{"formula": "PbCs2F6(11-20)", "sg": "P-3m1", "case": "d_slab = 6.4 Å", "xc": "HSE06", "computed smallest direct gap [eV]": 5.999}
{"formula": "Pt3RuCa2Si4", "sg": "P-4m2", "case": "neutral Ru(Pt) (5-fold site), 30-atom simulation cell", "xc": "PBEsol", "density of states within about 0.4 eV of the Fermi level [states/eV per atom]": 0.422}